DFT results

amorphous gallium-zinc oxide (1:1 Ga:Zn), O atom (neighbours Ga at 1.90 Å (which has 4 O), Zn at 1.97 Å (3 O), Zn at 2.05 Å (4 O), Zn at 2.13 Å (4 O); 3.48 Å from the defect) at interstitial H (charge -1; as H on metal; nearest metals Zn at 1.7 Å, Zn at 1.9 Å, Zn at 2.3 Å, Zn at 2.8 Å and Zn at 3.0 Å); HSE06 on r2SCAN geometries (remark: such values missed their lab check; a learned potential made the glass; usually not the lowest form at this charge; includes a lasting rearrangement of the glass); quadrupole coupling C_Q of ¹⁷O 2.10 MHz; field-gradient asymmetry η 0.61
amorphous 2:1:1 indium-gallium-zinc oxide, O atom (bonded to 3 In and 1 Zn; to 2 In and 1 Zn without the defect; 2.61 Å from the defect) at interstitial H (charge -1; as H on metal; nearest metals In at 1.8 Å, Zn at 1.9 Å, Zn at 1.9 Å, Zn at 2.3 Å and Ga at 3.2 Å); HSE06 on r2SCAN geometries (remark: such values missed their lab check; a learned potential made the glass; usually not the lowest form at this charge); quadrupole coupling C_Q of ¹⁷O -1.55 MHz